Computed values

* clean Ag(111), band of the rock of CH3 bonded to N (the highest in wavenumber of 3 such; one mode per cell) at the reacting site after the step SiMe3(NMe2) → SiMe3* + NMe2*, cell area 1.2 nm²: r²SCAN+rVV10 (remark: not checked against measurements; the product may have lower forms) IR intensity per cell with the field normal to the surface 1.0 km/mol
* hydroxylated (-111)-oriented monoclinic HfO2 surface with 2.3 × 10¹⁴ terminal and 2.3 × 10¹⁴ bridging OH per cm², band of the bend of OH bonded to two Hf (the 2nd highest in wavenumber of 3 such; one mode per cell) at the reacting site before the step O-H* + HfCp2Cl2 → O-Hf(C5H5)2Cl* + HCl, cell area 1.3 nm²: rev-vdW-DF2 (remark: not checked against measurements; other bonds also changed, which the equation doesn't show) IR intensity per cell with the field normal to the surface 52 km/mol
* a-InGaZnO4 (6.9 OH/nm²), band of the O-H stretch of OH bonded to Ga and Mo (one mode per cell) at the reacting site before the step O-H* + O-MoO2Cl* → (O)2MoO2* + HCl (earlier: MoO2Cl2 binds at O-H and loses Cl as HCl), cell area 1.2 nm²: PBEsol (remark: not checked against measurements; one small patch, and a learned potential made the glass) IR intensity per cell with the field normal to the surface 18 km/mol
* otherwise hydrogen-terminated Si(110) surface, band of the bend of SiH bonded to three Si (the lower in wavenumber of 2 such; one mode per cell) at the reacting site after the step Si2H6(g) → SiH3* + SiH3* (at two bonded surface atoms (bare Si and bare Ge)), cell area 1.3 nm²: PBEsol (remark: not checked against measurements; the product may have lower forms) IR intensity per cell with the field normal to the surface 0.4 km/mol